Task: estimate the r²SCAN+rVV10 result for monoclinic Bi2O11Te4.
Answer: maximum M2 (longitudinal acoustic mode) 28.40 10⁻¹⁵ s³/kg, Brillouin figure (n⁷p²/ρv)_max 690.6 10⁻⁹ m² s/kg, dn_avg/dP 21.27 10⁻³ per GPa and highest photoelastic stress coefficient 12.56 per TPa

Q: What does r²SCAN+rVV10 give for La6O12W in R-3?
A: The maximum M2 (longitudinal acoustic mode) is 1.92 10⁻¹⁵ s³/kg, the Brillouin figure (n⁷p²/ρv)_max is 79.7 10⁻⁹ m² s/kg, the dn_avg/dP is 2.24 10⁻³ per GPa and the highest photoelastic stress coefficient is 7.02 per TPa.

Task: estimate the r²SCAN+rVV10 result for Bi3InTe6 in R3m.
Answer: maximum M2 (longitudinal acoustic mode) 17576.3 10⁻¹⁵ s³/kg, Brillouin figure (n⁷p²/ρv)_max 121517 10⁻⁹ m² s/kg and dn_avg/dP 320.12 10⁻³ per GPa

Q: What does r²SCAN+rVV10 give for Zn2NI in Pnma?
A: The maximum M2 (longitudinal acoustic mode) is 6.53 10⁻¹⁵ s³/kg, the Brillouin figure (n⁷p²/ρv)_max is 115.1 10⁻⁹ m² s/kg, the dn_avg/dP is 6.47 10⁻³ per GPa and the highest photoelastic stress coefficient is 8.20 per TPa.

Q: What does r²SCAN+rVV10 give for LaAsO4 in I41/a?
A: The maximum M2 (longitudinal acoustic mode) is 0.42 10⁻¹⁵ s³/kg, the Brillouin figure (n⁷p²/ρv)_max is 16.3 10⁻⁹ m² s/kg, the dn_avg/dP is 1.10 10⁻³ per GPa and the highest photoelastic stress coefficient is 8.40 per TPa.

Task: estimate the r²SCAN+rVV10 result for BiTaO4 in Pnna.
Answer: maximum M2 (longitudinal acoustic mode) 10.09 10⁻¹⁵ s³/kg, Brillouin figure (n⁷p²/ρv)_max 445 10⁻⁹ m² s/kg, dn_avg/dP 6.28 10⁻³ per GPa and highest photoelastic stress coefficient 10.68 per TPa

Q: What does r2SCAN give for AlCa3Sb3 in Pnma?
A: The maximum M2 (longitudinal acoustic mode) is 32.63 10⁻¹⁵ s³/kg, the Brillouin figure (n⁷p²/ρv)_max is 1238.9 10⁻⁹ m² s/kg, the dn_avg/dP is 16.22 10⁻³ per GPa and the highest photoelastic stress coefficient is 29.48 per TPa.

Task: estimate the r²SCAN+rVV10 result for Cs2SnTe4Zn in I-42m.
Answer: maximum M2 (longitudinal acoustic mode) 182.41 10⁻¹⁵ s³/kg, Brillouin figure (n⁷p²/ρv)_max 2029 10⁻⁹ m² s/kg, dn_avg/dP 67.13 10⁻³ per GPa and highest photoelastic stress coefficient 93.5 per TPa